Simulation summary

tetragonal (P42/nmc) Hf0.25Zr0.75O2 with Ce on 6.25% of the cation sites, stress-free, one quasi-random Zr23Hf7Ce2O64 cell; r2SCAN+rVV10 (remark: this method missed its lab check); relative energy (polar Pca2_1 phase = 0): 27.8 meV per formula unit
t-Hf0.5Zr0.5O2 (space group P42/nmc) co-doped with 6.25% La and 3.12% Ti on cation sites plus 1.56% compensating V_O per O site, stress-free, one quasi-random Zr15Hf14La2TiO63 cell; LDA (remark: the same calculation in r2SCAN+rVV10 missed its lab check; the tetragonal cell is distorted, and is tetragonal only on average); average low-frequency dielectric constant at constant strain: 36.1; smallest principal component of the clamped static dielectric tensor: 23.1; middle principal static relative permittivity at fixed strain: 40.4; maximum principal value of the clamped static dielectric tensor (constant strain): 44.8
Al(Me-amd)Cl2 adsorbed on Al/Sc-terminated Al3Sc(111), Me-amd: N,N'-dimethylacetamidinate; rev-vdW-DF2 (remark: a pose with a barely broken bond is lower; some starts fell apart, so it may be short-lived); shortest aluminum-aluminum bond from adsorbate to surface: 2.55 Å; d(Al_ads–Sc_surf), shortest: 3.38 Å; d(N_ads–Sc_surf), shortest: 2.21 Å; d(Cl_ads–Sc_surf), shortest: 2.63 Å; Al-N bond length of the adsorbed species: 1.91 Å; maximum C-N bond length within the adsorbate: 1.48 Å
amorphous In-Ga-Zn oxide (In:Ga:Zn = 1:3:6), Zn atom (neighbours O at 1.90, 1.92, 1.99 and 2.08 Å; nearest metal Ga at 2.72 Å; 4.28 Å from the defect) at an O vacancy (charge +1; the missing O was bonded to 2 Ga and 2 Zn; nearest metals Ga at 1.8 Å, Zn at 1.9 Å, Ga at 2.4 Å, Zn at 2.4 Å and Ga at 3.5 Å); LAK on r2SCAN geometries (remark: a learned potential made the glass; this form is never the stable one in HSE06); s-projected atomic spin population (PAW sphere): 0.001 electrons; l = 1 projected spin population in the atom's PAW augmentation sphere: 0.002 electrons; d spin density integrated over the atom's PAW sphere: 0.002 electrons
MgCl2(10-14), reaction Mg* + N2H4(g) → Mg(N2H4)* at a top Mg atom (originally bonded to 5 Cl), 1.56 nm² cell; ωB97M-V//r2SCAN+rVV10 (remark: not checked against measurements); ΔE of ligand uptake: -1.18 eV
Ru(PF3)2 adsorbed on Ru(0001); RPBE//rev-vdW-DF2 (remark: the same calculation in rev-vdW-DF2 missed its lab check); ΔE_f [Ru(s), HF(g), PH3(g), H2(g) reference]: -2.56 eV
the gas-phase dissociation InF2Cl → InFCl + F; CCSD(T)//ωB97X-D3(BJ) (remark: not checked against measurements); dissociation energy at 0 K: 4.49 eV
gas-phase dissociation YCl2(OiPr)⁻ → YCl(OiPr)⁻ + Cl; ωB97M-V//ωB97X-D3(BJ) (remark: not checked against measurements); dissociation energy (T = 0 K): 5.24 eV
the reaction CH3C(CH3)NCCHN* → CH3C(CH2)NCCHN* + H* on Al/Co-terminated CoAl(110); rev-vdW-DF2 (remark: not checked against measurements); reaction energy with each species adsorbed separately: -0.21 eV
gas-phase reaction Ru(CO)4(thf) → Ru(CO)3(thf) + CO, thf: tetrahydrofuran; PBE0-D3(BJ); length of the Ru-C bond to the dissociating ligand before dissociation: 1.943 Å; total WMBO to the leaving ligand: 0.81; relaxed force constant of the dissociating bond: 212 N/m; Bader fragment charge of the leaving ligand before dissociation: -0.23 e; vertical electronic dissociation energy (unrelaxed fragments): 176 kJ/mol
bare amorphous InGaZnO4, surface Ga atom (bonded to 3 O, and to O of the adsorbate; 2.0 Å below the adsorbate-free surface's top heavy atom) beside intact adsorbed hexafluoroacetylacetone (enol), coverage 0.86 per nm²; HSE06 ΔSCF on r2SCAN+rVV10 geometries (remark: its lab check passed, but had no case like this; one small patch, and a learned potential made the glass; its calibration, in a metal, may not carry over; at best metastable, as a reacted form is lower; a bond of the surface opens); Ga 2p3/2 binding energy (referenced to the vacuum level of the adsorbate-free surface, calibrated to one measured line): 1123.85 eV
CO adsorbed on bare TiN(111), ending in Ti, coverage 1.08 per nm², intact; vdW-DF2; length of the shortest adsorbate-to-surface C-Ti bond: 2.00 Å